[a study of an altermagnet's splitting in HSE06 (with r2SCAN+U's k-mesh correction)] iron difluoride in Pbca (remark: from a coarse k-mesh): mean AM spin splitting at the HSE06 level = 0.004 eV
[a study of an altermagnet's splitting in HSE06 (with r2SCAN+U's k-mesh correction)] iron titanium trioxide in Cc (remark: from a coarse k-mesh): mean AM spin splitting at the HSE06 level = 0.024 eV
[a test of r2SCAN's magnetic order (no splitting calculated)] KCuMnS2 in I-4m2: mean AM spin splitting at the HSE06 level = 0.000 eV
[a test of r2SCAN+rVV10's magnetic order (no splitting calculated)] γ-manganous sulfide in P6_3mc: mean AM spin splitting at the HSE06 level = 0.000 eV
[a study of an altermagnet's splitting in HSE06 (with r2SCAN's k-mesh correction)] Ba2La2Cu2HgSiO10 in Fmm2 (remark: from a coarse k-mesh): mean AM spin splitting at the HSE06 level = 0.188 eV
[a test of r2SCAN+rVV10's magnetic order (no splitting calculated)] BaNbS3 in P6_3/mmc: mean AM spin splitting at the HSE06 level = 0.000 eV
[a test of r2SCAN+U's magnetic order (no splitting calculated)] Na2VF4 in Pbam: mean AM spin splitting at the HSE06 level = 0.000 eV
[a test of r2SCAN+U's magnetic order (no splitting calculated)] KCoMnF7 in P-1: mean AM spin splitting at the HSE06 level = 0.000 eV
[a study of an altermagnet's splitting in HSE06 (with r2SCAN's k-mesh correction)] LiMn2Te2I in Cmc2_1: mean AM spin splitting at the HSE06 level = 0.022 eV
[a test of r2SCAN+U+rVV10's magnetic order (no splitting calculated)] Co2TeO6 in P42/mnm: mean AM spin splitting at the HSE06 level = 0.000 eV
[a test of r2SCAN+U's magnetic order (no splitting calculated)] CrAsO4 in P21/c: mean AM spin splitting at the HSE06 level = 0.000 eV
[a study of an altermagnet's splitting in HSE06 (with r2SCAN's k-mesh correction)] NaLu2RuO6 in P2_1/c (remark: from a coarse k-mesh): mean AM spin splitting at the HSE06 level = 0.035 eV
[a test of r2SCAN+U's magnetic order (no splitting calculated)] Fe2B2O5 in P-1: mean AM spin splitting at the HSE06 level = 0.000 eV
[a test of r2SCAN+U's magnetic order (no splitting calculated)] Pr2NiZrO6 in P2_1/c: mean AM spin splitting at the HSE06 level = 0.000 eV
[a test of r2SCAN+U's magnetic order (no splitting calculated)] VSbO3 in Pnma: mean AM spin splitting at the HSE06 level = 0.000 eV
[a test of r2SCAN's magnetic order (no splitting calculated)] Ca2MnOsO6 in P2_1/c: mean AM spin splitting at the HSE06 level = 0.000 eV
[a study of an altermagnet's splitting in HSE06 (with r2SCAN+rVV10's k-mesh correction)] MgMn4Te5 in Cmcm: mean AM spin splitting at the HSE06 level = 0.141 eV
[a study of an altermagnet's splitting in HSE06 (with r2SCAN+U's k-mesh correction)] ytterbium orthochromite in Pnma: mean AM spin splitting at the HSE06 level = 0.018 eV
[a test of r2SCAN+U's magnetic order (no splitting calculated)] divanadium trioxide in Ibca: mean AM spin splitting at the HSE06 level = 0.000 eV
[a study of an altermagnet's splitting in HSE06 (with r2SCAN+U's k-mesh correction)] MnBrCl in Pnma (remark: from a coarse k-mesh): mean AM spin splitting at the HSE06 level = 0.010 eV
[a test of r2SCAN+rVV10's magnetic order (no splitting calculated)] CsNb2I7 in Fdd2: mean AM spin splitting at the HSE06 level = 0.000 eV
[a study of an altermagnet's splitting in HSE06 (with r2SCAN's k-mesh correction)] cobalt hydroxide phosphate in Cc (remark: from a coarse k-mesh): mean AM spin splitting at the HSE06 level = 0.078 eV
[a test of r2SCAN's magnetic order (no splitting calculated)] Rb2Mn3O4 in C2/c: mean AM spin splitting at the HSE06 level = 0.000 eV
[a study of an altermagnet's splitting in HSE06 (with r2SCAN+U's k-mesh correction)] iron(II) carbonate in C2/c: mean AM spin splitting at the HSE06 level = 0.026 eV